Calculated properties

formula  space group  case  theory  remark  result
Hf4TiN5(001) slab  I4/m, no. 87  8.9 Å film  r²SCAN+SOC  -  electronic density of states near the Fermi level (within about 0.2 eV) 0.381 states/eV per atom
ZrSnS4  P21, no. 4  vanadium atom occupying a Zr lattice site, 1 in 4  WC  doubtful: it includes the strain energy of another functional's geometry  substitution energy 2.84 eV
BaCaSi(010) slab  Pnma, no. 62  7.5 Å film  PBEsol  -  conduction band minimum below the vacuum level 2.75 eV
zirconium ditelluride (ZrTe2)  C2/m, no. 12  (100)-oriented surface, 9.5 Å film  HSE06  -  work function 4.66 eV
Zr2PtNiGe4  Pm  neutral Pt-on-Ni antisite, 32-atom cell, from the pure elements  r2SCAN  doubtful: it includes the strain energy of another functional's geometry  defect formation enthalpy ΔHf -0.50 eV
CdHgZn3Te5  Cm, no. 8  -  PBEsol  -  volume 30.3 Å³/atom
NaSnF2Cl  P21/m  neutral Cl vacancy, 30-atom cell  HSE06  doubtful  largest single-site spin moment (m_max) 0.106 μ_B
NbSnS2Se2  P-3m1, no. 164  -  LDA  -  electronic density of states near the Fermi level (within about 0.4 eV) 0.320 states/eV per atom